DFT results

Formula  Symmetry  Case  Method  Remark  Calculated widest gap near the Fermi level [eV]  Calculated gap between filled and empty levels [eV]  lab value
monoclinic InGa₅P₃As₃  No. 8  sulfur dopant on a phosphorus site (site 2 of 3), 16.7% S doping  PBE  -  0.636  0.000  -
monoclinic GaAl₂As₃  No. 8  -  LDA  -  1.201  1.201  -
rutile TiO2  P42/mnm  Hf substituting for Ti, 1 in 8  GFN1-xTB (tight binding)  -  1.775  1.775  undoped TiO2 (rutile, P42/mnm): band gap = 3.0 eV (bulk)
tetragonal NaScO₂  No. 141  lutetium dopant on a scandium site, 1 out of 8  r2SCAN  -  3.998  3.998  -
trigonal TiSiC₂  No. 156  -  PBEsol  -  0.780  0.780  -
C-type La₂O₃  -  titanium dopant on a lanthanum site (site 2 of 2), 1 out of 16  PBE  -  3.076  0.253  La2O3 (C-form, Ia-3): optical gap = 5.6 eV (film, onset of strong absorption, UV absorption edge)
zinc-blende SiC  -  neutral carbon monovacancy, 54 atoms per supercell  PBEsol  doubtful: the moment doesn't fit the electron count, so bands are partly filled on this k-mesh  1.279  0.000  undoped SiC (β (cubic, 3C), F-43m): band gap = 2.3 eV
trigonal Sc₂Ge₂Te₅  No. 164  -  PBE0  -  1.678  1.678  -